Simulation summary

[r2SCAN with independent particles and HSE06's gap, at long wavelengths] Cl4 Cu1 Ga1 (P-42c), gap: HSE06, wavelength: 193, thickness: 500: long-wave refractive index by independent particles = 1.40, long-wave birefringence by independent particles = 0.003
[r2SCAN+D4 with independent particles and HSE06's gap, at long wavelengths] Bi2 I1 La1 O4 (P4/mmm), gap: HSE06, wavelength: 589, thickness: 500: long-wave refractive index by independent particles = 2.43, long-wave birefringence by independent particles = 0.160
[r2SCAN with independent particles and HSE06's gap, at long wavelengths] CrVO4-type InPO4 (Cmcm), gap: HSE06, wavelength: 589, thickness: 500: long-wave refractive index by independent particles = 1.71, long-wave birefringence by independent particles = 0.047; vs lab value: refractive index 1.608 (orthorhombic, least principal value)
[r2SCAN with independent particles and G0W0's gap, at long wavelengths] strontium yttrium oxide (Fd-3m), gap: G0W0, wavelength: 589, thickness: 500: long-wave refractive index by independent particles = 1.80, long-wave birefringence by independent particles = 0.000
[r2SCAN with independent particles and HSE06's gap, at long wavelengths] Rb2CaMgCl6 (I4/m), gap: HSE06, wavelength: 589, thickness: 500: long-wave refractive index by independent particles = 1.66, long-wave birefringence by independent particles = 0.003
[r2SCAN with independent particles and HSE06's gap, at long wavelengths] Ba2 Ir1 O6 Ta1 (Fm-3m), gap: HSE06, wavelength: 589, thickness: 500: long-wave refractive index by independent particles = 2.29, long-wave birefringence by independent particles = 0.000
[r2SCAN+rVV10 with independent particles and HSE06's gap, at long wavelengths] Cl2 S2 Ta1 (C2/m), gap: HSE06, wavelength: 589, thickness: 500: long-wave refractive index by independent particles = 2.37, long-wave birefringence by independent particles = 0.189
[r2SCAN with independent particles and HSE06's gap, at long wavelengths] delafossite YCuO2 (R-3m), gap: HSE06, wavelength: 589, thickness: 500: long-wave refractive index by independent particles = 2.05, long-wave birefringence by independent particles = 0.142
[r2SCAN with independent particles and HSE06's gap, at long wavelengths] 3R-copper aluminum oxide, gap: HSE06, wavelength: 589, thickness: 500: long-wave refractive index by independent particles = 2.14, long-wave birefringence by independent particles = 0.281
[r2SCAN with independent particles and HSE06's gap, at long wavelengths] CdSO4 (Cmcm), gap: HSE06, wavelength: 589, thickness: 500: long-wave refractive index by independent particles = 1.71, long-wave birefringence by independent particles = 0.017
[r2SCAN+U with independent particles and HSE06's gap, at long wavelengths] Mo1 O6 Te1 (R-3), gap: HSE06, wavelength: 589, thickness: 500: long-wave refractive index by independent particles = 2.43, long-wave birefringence by independent particles = 0.039
[r2SCAN+rVV10 with independent particles and HSE06's gap, at long wavelengths] cesium cadmium phosphate (P63), gap: HSE06, wavelength: 589, thickness: 500: long-wave refractive index by independent particles = 1.63, long-wave birefringence by independent particles = 0.028